DFT (PBEsol) run on Ti₆CoNi₅ in C2/m (remark: doubtful: the cell and its end members may not have kept one structure) finished: ΔH_mix relative to TiCo (Immm) and TiNi (Immm) = 3.621 meV atom⁻¹
MACE-MPA-0 (machine-learned potential) run on Ti₃CoNi₂ in Immm finished: ΔH_mix relative to TiCo (Immm) and TiNi (Immm) = 12.37 meV atom⁻¹